Y6GaB2Pb (P4/mmm, tetragonal)
functional: PET-OMAD-S (machine-learned potential)
E_f: -0.36 eV per atom

Mg5Al2Zn (Amm2)
functional: SevenNet-l3i5 (machine-learned potential)
K_0: 45 GPa

ordered Al0.75In0.25 (Pm-3m, cubic)
functional: r2SCAN meta-GGA
DOS near E_F (about ±0.4 eV): 0.418 states/eV per atom
ΔE_mix vs. Fm-3m Al and Fm-3m In: 176.3 meV per atom

Co2AgCu (P4mm)
functional: EAM (force field)
remark: without LO-TO splitting
highest Γ-point phonon frequency: 271 1/cm

Al2In3P3As2 (Cm, monoclinic), neutral V_As center (next to 4 Al), 30-atom simulation cell
functional: DFT (PBE)
remark: doubtful
net μ_spin per cell: 0.247 μB
maximum local spin moment: 0.016 μB

CsCl-type RhFe, Mn_Fe center, 25% Mn doping
functional: DFT-LDA
DOS near E_F (about ±0.4 eV): 1.124 states/eV per atom
spin polarization P close to the Fermi level: -29.77 %
net μ_spin per cell: 16.7 μB
maximum local spin moment: 3.420 μB

WMo3S3Se5 (P3m1), Sb substituting for S (site 2 of 3), 1 in 9
functional: r2SCAN+D3(BJ)
remark: doubtful
net μ_spin per cell: 0.280 μB
maximum local spin moment: 0.040 μB

CrTaN2 (P3m1, trigonal)
functional: r2SCAN meta-GGA
net magnetic moment μ: 0.38 μB per atom

rock-salt AgCl, (0 0 1) face, 10.9-Å-thick slab
functional: r2SCAN meta-GGA
remark: doubtful: it includes the strain energy of another functional's geometry
surface energy σ: 0.19 J/m²

TaHf3Se8 (C2/m, monoclinic)
functional: DFT-LDA
DOS near E_F (about ±0.4 eV): 0.278 states/eV per atom

ordered GaSe0.75S0.25 (Cm, monoclinic), atomically thin sheet, layer count 2
functional: r2SCAN+D3(BJ)
mean distance to the closest neighbouring atom: 2.406 Å
distance between the outermost atomic planes: 12.78 Å
average interlayer spacing: 7.990 Å

ordered In0.4Al0.6Sb (P1, triclinic), neutral V_Al center (site 3 of 3), 30-atom cell, chemical potentials of the pure elements
functional: DFT-LDA
remark: doubtful: it includes the strain energy of another functional's geometry
E_f: 2.82 eV

CoAsS (P213)
functional: DFT (PBEsol)
electron effective mass m*: 2.43 mₑ

AlCuAg (Imm2, orthorhombic), neutral V_Cu center, 27-atom simulation cell
functional: r2SCAN meta-GGA
DOS near E_F (about ±0.4 eV): 0.230 states/eV per atom

Lu (P63/mmc), (0001) surface, 13.4 Å film
functional: CHGNet 0.3.0 (machine-learned potential)
surface energy σ: 0.69 J/m²

ordered WS1.5Te0.5 (P-3m1, trigonal)
functional: HSE06 hybrid DFT
calculated maximum gap around the Fermi energy: 0.707 eV
calculated energy gap between occupied and unoccupied states: 0.707 eV